Calculated properties

With HSE, we obtain for a (112̄0)-oriented surface of hexagonal K₆CoSe₄ (potassium cobalt selenide) in P6₃mc, hexagonal (outermost layer K, subsurface KSe, from the bulk band edges) an ionisation energy of 3.29 eV.

With r²SCAN, we obtain for the monoclinic CdCu₂GeSSe₃(010) surface in Cm, monoclinic (outermost layer a half-occupied layer of CuSe, subsurface CuSe, from the bulk band edges) an ionisation energy of 5.49 eV.

Experimentally, CuSbS2 (Pnma) has an ionisation energy of 4.98 eV (thermally treated, after in vacuo surface cleaning, residual Na and oxide, XPS). Calculations on the chalcostibite copper antimony disulfide(102) surface in Pnma, orthorhombic (outermost layer S, subsurface 2 Cu, from the bulk band edges) with HSE yield an ionisation energy of 5.45 eV.

Calculations on the monoclinic As₄Ca₃Si₂(010) surface in P2₁/c, monoclinic (outermost layer Ca₂As, subsurface As, from the bulk band edges) with r²SCAN yield an ionisation energy of 4.42 eV.

Calculations on the (10-10) surface of AgAsSeO6 in P312 (ending in AgO2 over As, from the bulk band edges) with HSE yield an ionisation energy of 7.92 eV.

With r2SCAN+rVV10, we obtain for a (001)-oriented surface of orthorhombic Ba₂ZnSe₃ (barium zinc selenide) in Pnma, orthorhombic (outermost layer Zn, subsurface Se, from the bulk band edges) an ionisation energy of 5.50 eV.

Calculations on a (010)-oriented surface of orthorhombic CoAsS (cobalt sulfarsenide) in Pca2₁, orthorhombic (outermost layer S, subsurface Co, from the bulk band edges) with HSE yield an ionisation energy of 6.03 eV.

With HSE, we obtain for a (101̄)-oriented surface of monoclinic RbNaTiO₃ (rubidium sodium titanium oxide) in C2/c, monoclinic (outermost layer O, subsurface RbNaTiO, from the bulk band edges) an ionisation energy of 6.16 eV.

Calculations on a (013)-oriented surface of kukharenkoite-(La) (Ba₂C₃FLaO₉) (outermost layer F, subsurface 4 O, from the bulk band edges) with HSE yield an ionisation energy of 7.17 eV.

With HSE, we obtain for the triclinic AuO₃Se(001) surface in P1̄, triclinic (outermost layer a half-occupied layer of Au, subsurface O, from the bulk band edges) an ionisation energy of 7.39 eV.

With HSE, we obtain for the (010) surface of BiMg2O2(PO4) in Cmcm (ending in half a plane of O over BiMg2, from the bulk band edges) an ionisation energy of 5.66 eV.

Calculations on the (001) surface of EuAl3(BO3)4 in C2 (ending in O over O and Al, from the bulk band edges) with HSE yield an ionisation energy of 9.19 eV.

Calculations on a (112)-oriented surface of tetragonal Ag₂MgSnSe₄ (silver magnesium tin selenide) in I4̄, tetragonal (outermost layer Se (out of 4 Se), subsurface Ag₂MgSn, from the bulk band edges) with r2SCAN+rVV10 yield an ionisation energy of 6.62 eV.

Calculations on the monoclinic Ag₂S₂Se₂SnSr(101̄) surface in C2, monoclinic (outermost layer SeS, subsurface Ag, from the bulk band edges) with HSE yield an ionisation energy of 5.24 eV.

Calculations on the orthorhombic O₆P₂Pd(210) surface in Pmna, orthorhombic (outermost layer a half-occupied layer of O, subsurface PO, from the bulk band edges) with r²SCAN yield an ionisation energy of 8.11 eV.

With r²SCAN, we obtain for the tetragonal Ba₂Cu₃O₆Y(102) surface (outermost layer O, subsurface CuO (out of CuO₂) and Ba, from the bulk band edges) an ionisation energy of 4.07 eV.

Calculations on the (10-10) surface of LaGeBO5 in P31 (ending in O over O, LaGe and O, from the bulk band edges) with HSE yield an ionisation energy of 8.44 eV.

Calculations on the monoclinic C₅H₄N₂O₅Pb(101̄) surface in P2₁/c, monoclinic (outermost layer H (out of CHN), subsurface a half-occupied layer of Pb₂H₂O₂, CN (out of CHN) and H₂O₂, from the bulk band edges) with r2SCAN+rVV10 yield an ionisation energy of 6.08 eV.

Calculations on a (001)-oriented surface of tetragonal Cd₃SiO₅ (tricadmium silicate) in P4/nmm, tetragonal (outermost layer a half-occupied layer of Cd, subsurface O, from the bulk band edges) with r²SCAN yield an ionisation energy of 4.95 eV.

Calculations on the (010) surface of AlTaO4 in C2/m (ending in AlTaO4 over AlTaO4, from the bulk band edges) with HSE yield an ionisation energy of 8.06 eV.

Calculations on the (010) surface of BaVAs2O8 in P21/c (ending in O over O, As and O, from the bulk band edges) with HSE yield an ionisation energy of 8.73 eV.

Calculations on a (101̄4)-oriented surface of rhombohedral ZnSnF₆ (zinc hexafluorostannate) in R3̄, rhombohedral (outermost layer a half-occupied layer of F, subsurface a half-occupied layer of F and ZnSnF₂, from the bulk band edges) with HSE yield an ionisation energy of 12.05 eV.

With HSE, we obtain for a (110)-oriented surface of monoclinic CaMg₂F₆ (calcium magnesium fluoride) in C2/m, monoclinic (outermost layer F, subsurface F and Mg, from the bulk band edges) an ionisation energy of 10.34 eV.

Calculations on the (010) surface of Cd4Te3S in Pmm2 (ending in CdTe over CdTe and CdTe, from the bulk band edges) with r2SCAN+rVV10 yield an ionisation energy of 5.47 eV.